Sc₄NbB₄O₃ (P3̄m1, No. 164) by DFT-r2SCAN → V/N 10 A^3/atom
Fe₂MoO₆ (C2, No. 5) by r2SCAN+U → V/N 16 A^3/atom
BiCoGaO₆ (P321, No. 150) by r2SCAN+U+rVV10 → V/N 11 A^3/atom
In₃P₂ (R3̄m, No. 166) by r2SCAN+rVV10 → V/N 25 A^3/atom
LiBeAl₂Sb₃ (P6₃, No. 173) by DFT-r2SCAN → V/N 24 A^3/atom
MgSi₃ (P3̄, No. 147) by DFT-r2SCAN → V/N 20 A^3/atom
AuSnO(BO₃) (P1̄, No. 2) by r2SCAN+rVV10 → V/N 14 A^3/atom
AgTaSb2S6 (Cc) by r2SCAN+rVV10 → V/N 23 A^3/atom
Mg3ZrO5 (Pc) by DFT-r2SCAN → V/N 10 A^3/atom
WFeBi₂ (P3̄m1, No. 164) by r2SCAN+rVV10 → V/N 25 A^3/atom
Ti5B6 (Cmmm) by DFT-r2SCAN → V/N 10 A^3/atom
CrTiO₄ (Cc, No. 9) by r2SCAN+U → V/N 10 A^3/atom
Ba₂Y₂S₅ (P2₁/m, No. 11) by DFT-r2SCAN → V/N 28 A^3/atom
CuAl₂SbO₆ (Pnnm, No. 58) by r2SCAN+rVV10 → V/N 10 A^3/atom
Li₂Mn₂GeTe₅ (Cmc2₁, No. 36) by DFT-r2SCAN → V/N 31 A^3/atom
YMg2O2(PO4) (Cmc21) by r2SCAN+rVV10 → V/N 11 A^3/atom
RbInGeCl₆ (P2₁/c, No. 14) by DFT-r2SCAN → V/N 30 A^3/atom
Ti₂NbO₅ (Pmn2₁, No. 31), spin polarisation off by r2SCAN+U → V/N 11 A^3/atom
Rh₄SiSe₇ (R3, No. 146), spin polarisation off by r2SCAN+rVV10 → V/N 18 A^3/atom
ilmenite-type zinc metastannate (R3̄, No. 148) by DFT-r2SCAN → V/N 11 A^3/atom
AgZn₃ScSe₅ (P3m1, No. 156) by r2SCAN+rVV10 → V/N 22 A^3/atom
Lu2Fe3CoSi4 (P4/nmm) by DFT-r2SCAN → V/N 15 A^3/atom
Mg₅CrAs₄ (P2₁/m, No. 11) by r2SCAN+rVV10 → V/N 21 A^3/atom
Zr2OSe3 (Ibam) by r2SCAN+rVV10 → V/N 19 A^3/atom
Co₄PdZn₅ (P2₁, No. 4) by DFT-r2SCAN → V/N 13 A^3/atom
AuBS₂ (Cc, No. 9) by DFT-r2SCAN → V/N 16 A^3/atom
Zn3Sc2N4 (P-3m1) by DFT-r2SCAN → V/N 11 A^3/atom
Rh2Sn6Ge (P-3m1) by DFT-r2SCAN → V/N 24 A^3/atom
Fe₃NS₂ (Cmc2₁, No. 36) by DFT-r2SCAN → V/N 16 A^3/atom
Sc₂Si₅Sb₃ (P2₁/m, No. 11) by r2SCAN+rVV10 → V/N 24 A^3/atom
Ga₂HfO₅ (Cmcm, No. 63) by DFT-r2SCAN → V/N 12 A^3/atom
CoPdGe (Cmcm) by DFT-PBEsol → V/N 13 A^3/atom